Simulation summary

formula  space group  case  functional  result
TaVO4  Cmmm  on the lattice of TaNbO4  r²SCAN+rVV10  average DOS within approximately ±0.2 eV of the Fermi level 0.249 states/eV per atom; electron spin polarization in an energy window around E$_{F}$ 96.16 %; largest local magnetic moment (spin contribution) 1.839 Bohr magnetons
tetragonal PbCaZr$_{2}$O$_{6}$  P4/mmm  -  PBEsol  V/N 14.0 Å³/atom
monoclinic LuSc$_{5}$Ta$_{2}$O$_{14}$  C2  +1.2% isotropic strain within the (001) plane  PBEsol  hole effective mass (harmonic mean over directions) 1.775 m_0; E$_{strain}$ 2.357 meV atom⁻¹; average of the two in-plane principal stresses (tension taken as positive) 3.046 GPa
Pb3ZrSn2O9  Pmm2  +0.5% biaxial strain in the (001) plane  PET-OMAD-S (machine-learned potential)  E$_{strain}$ 0.519 meV atom⁻¹; average of the two in-plane principal stresses (tension taken as positive) 1.187 GPa